Simulation summary

When Sc<sub>6</sub>ZnIn (space group P4/mmm) is calculated with r2SCAN, the spectral width of the hyperbolic regime is 0.00 eV and the average interband ε₂ between 800 and 2500 nm is 36.
We ran r2SCAN on Sc<sub>3</sub>RhInAl<sub>2</sub>Ge<sub>2</sub> (space group Amm2) (remark: metallic, and in good metals electrons carry most of the heat) and found that its B/G ratio is 1.48, its compressional wave velocity is 6.04 km/s, its transverse speed of sound is 3.60 km/s, its average sound velocity is 3.99 km/s, its Debye temperature is 452 K and its glass limit of κ<sub>lat</sub> is 1.1 W/m·K.